First-principles data

With rev-vdW-DF2, we obtain for the reaction Si2H6* → SiH3SiH2* + H* on Si-terminated C54-TiSi2(111) precovered with 10.3 Cl per nm² (1.36 nm² cell) (remark: this method missed its lab check on clean surfaces' barriers; the layer has a lower arrangement that the search missed; the barrier may be too high, as the path starts above the reactants' lowest state; the surface itself rearranges; counts from the reactant's rearranged layer; the top may be too high, as its layer is in a higher form than the reactant's; may include a further rebuilding of the surface; it binds differently on the clean surface) a ΔETS relative to the clean surface (gas-phase reference for both) of 1.73 eV.

Calculations on the reaction MoO2Cl2 → MoO2Cl* + Cl* on clean Ru(0001) surface (1.01 nm² supercell, gas pressure 10 Pa) with transition-state theory on r²SCAN+rVV10 (remark: this method missed its lab check on sticking probabilities; an upper limit; no saddle was found; the adsorbed molecule has a nearly broken bond) yield a log10(net TOF / s⁻¹) at 150 °C, without competing reactions of 4.3, a log10(net TOF / s⁻¹) at 250 °C, without competing reactions of 4.2, a log10(net TOF / s⁻¹) at 350 °C, without competing reactions of 4.2 and a log10(net TOF / s⁻¹) at 450 °C, without competing reactions of 4.1.

Calculations on the etch step (*Si)2Si(OH)2 + H2O(g) → (*Si)Si(OH)3 + *SiH (H2O breaking the Si-Si back bond; once the site has reacted with 1 H2O) on (111)-oriented silicon in which every top surface atom carries one H atom (periodic slab with a lateral area of 1.15 nm²) with HSE06-D3(BJ)//r²SCAN+rVV10 with a CCSD(T) cluster correction (remark: r2SCAN+rVV10 missed its lab check on barriers) yield an energy barrier from the adsorbed reactants to the transition state of 1.46 eV, a ΔE‡ measured from the separated reactants of 1.04 eV and a ΔE‡_rev of 1.76 eV.

Calculations on the reaction Si-CH3 + NH3 → Si-NH2 + CH4 of one molecule with one Si-CH3 bond in amorphous porous organosilicate (SiCOH) with a 2:3 molar ratio of methyl groups to silicon (Si27C18O45H54 structural model) (at a typical Si–C linkage of 1.84 Å, target Si bonded to 3 O and 1 C, leaving C to 3 H and 1 Si, with Si–C–X angles of 111°, 111° and 112°) with r²SCAN on r²SCAN+rVV10 geometries (remark: the same calculation in r2SCAN+rVV10 missed its lab check on reaction energies; the glass is a bond-switching model) yield an E_products − E_reactants (free molecule and empty glass as reactants, byproduct removed to the gas phase) of -0.70 eV.

Calculations on a substitutional Mo atom in Ge (total magnetic moment 2 μB for q = 0 and 1 μB for q = -1) with DD-r²SCAN (remark: the spin is unsure; one charge would lose its carrier to a band; such values missed their lab check) yield a free-to-bound emission linewidth at 0 K (hole capture in charge state -1) of 0.09 eV.

With transition-state theory on rev-vdW-DF2//r²SCAN+rVV10, we obtain for the reaction [C4H9O3P]H* + MoCl5 → [C4H9O3P]MoCl4* + HCl at a full inhibitor layer of butylphosphonic acid (bound by BuPO3H2 + OH* → PC4H10O3* + H2O; 3.4 per nm²), less one molecule per cell, on a-TiO2 (4.1 OH/nm²) (1.46 nm² supercell, gas pressure 10 Pa) (remark: not checked against measurements; from a constrained structure, not a true saddle; one patch of a glass that a learned potential made; the products lie above the transition state; the reference layer relaxed to a lower form; with estimated vibrations) a log10(net TOF / s⁻¹) at 250 °C, without competing reactions of 3.3, a log10(net TOF / s⁻¹) at 400 °C, without competing reactions of 2.2 and a log10(net TOF / s⁻¹) at 550 °C, without competing reactions of 1.6.

Calculations on the reaction AsH3(g) + Cl* → AsH2* + HCl(g) (exchange with a surface group; the two bonds swap partners) at a surface Ge atom next to Ge on Cl-covered Si(001)-2×1 (2.36 nm² cell) with r²SCAN+rVV10 (remark: not checked against measurements; includes a rearrangement after desorption) yield an overall barrier height, largest energy difference between any state and a later, higher one, counting desorption of 0.79 eV.

With r²SCAN ΔSCF on HSE06 geometries, we obtain for a Hf atom (bonded to 1 H at 1.90 Å and 7 O at 2.00 to 2.73 Å; bonded to the added H; 1.1 Å into the amorphous HfO2 from the interface) at interstitial H (charge -1; 0.1 Å into the amorphous HfO2 from the interface) in a stack of a-HfO2/a-Al2O3 stack (remark: atoms' shifts narrowly missed their lab check; one small model of the interface; includes a wider rearrangement of the stack; the frozen core made Hf's shifts 21% too large in test molecules) a change in the same atom's Hf 4f binding energy on introducing the defect of -0.61 eV.

With HISS, we obtain for amorphous In2O3 containing an O_i defect (at a site where it rests at charge 0 as a peroxide ion, with O bonded to In at 2.20 Å, In at 2.49 Å, In at 2.58 Å, In at 2.65 Å, and O bonded to In at 2.21 Å, In at 2.27 Å, In at 2.31 Å, Fermi level at the conduction band minimum, against ½O2) (remark: a learned potential made the glass; not checked against measurements, and a related check on crystals missed; one site in one model) a defect formation energy, q = 0 of 0.82 eV and a defect formation energy, q = -2 of -0.10 eV.

With RPBE//r²SCAN+rVV10, we obtain for the ligand transfer F* + Hhfac → hfac* + HF, which hands hfac to a top In atom (originally bonded to 6 F) on InF3(01-12) (lateral cell area of 1.17 nm²) (remark: r2SCAN+rVV10 missed its lab check on barriers) an intrinsic activation energy (relative to the adsorbed reactant) of 0.81 eV, an energy of the TS referenced to the separated reactants of 0.94 eV and a reverse activation energy from the adsorbed products of 0.26 eV.

With optB88-vdW//r²SCAN+rVV10, we obtain for the reaction MoO2Cl* + H2 → MoHOCl(OH)* on amorphous Ta2O5 with 4.7 OH/nm², functionalized by O-H* + MoO2Cl2 → O-MoO2Cl* + HCl (lateral cell area: 1.27 nm²) (remark: not checked against measurements; one patch of a glass that a learned potential made; the precursor's own reaction is doubtful; the reference surface relaxed to a lower form; the slab has a lower form) a transition-state energy referenced to the reactants at infinite separation of 1.53 eV and an energy of the adsorbed products relative to the separated reactants of 0.37 eV.

With r²SCAN on PBEsol geometries, we obtain for antisite disorder in Al3Ti (No. 139) (tetragonal D022, degree of long-range order 0.75 on a scale from 0 for random to 1 for ordered) an electronic density of states at the Fermi energy, N(EF) of 0.45 states/(eV atom) and a per-atom energy increase over the pristine crystal of 0.111 eV atom⁻¹.

Calculations on the jump of one host Mo atom into a neighboring Mo vacancy in Al8Mo3 (No. 12) (3.33 Å hop between equivalent Mo(4i) sites, fractional vector (-0.19, 0, -0.32), β = 101°) with RPBE (remark: not checked against measurements) yield an energy barrier Eb of 3.28 eV.

Calculations on near-surface diffusion of O away from the bulk in Al/Ir-terminated IrAl(110) (5.9 O/nm² adlayer (3 per cell), initial state: weakest-bound atom at its most stable site up to 2.15 Å deep, final state: at its most stable surface site, others adsorbed throughout) with rev-vdW-DF2 (remark: not checked against measurements; metastable, as a structure with another adatom moved lies lower; only for the fall into a nearer minimum, so the whole way out may be far slower; rough, as the saddle is mainly a motion of other atoms; the saddle leads to a state with another adatom moved) yield a rate prefactor ν at 300 °C of 6.3e+12 s⁻¹.

Calculations on an O vacancy near the interface of Al2O3 on GaN(0001) (1.1 Å into the amorphous Al2O3 from interface 2, the N face, (000-1), of GaN against Al2O3, total charge 0, reaction: among the atoms of the O vacancy + H2, a step that breaks O-Al, Al-O, Al-Al, Al-H and O-H and forms Al-O, Al-H, Al-H, Al-O, Al-H, Al-O and Al-H) with RPBE (remark: one path at one site in one model; the start differs between HSE06 and r2SCAN; not checked against measurements) yield an energy change of the reaction (products minus reactants) of -1.86 eV.

With r²SCAN+rVV10//rev-vdW-DF2, we obtain for SiF2N(CH3)2(ads) → SiFN(CH3)2(ads) + F(ads) on CoSi(100) with mixed Co/Si termination (remark: the same calculation in rev-vdW-DF2 missed its lab check; the slab's lower magnetic state isn't used) an intrinsic activation energy of the surface step, from the adsorbed reactant of 1.09 eV.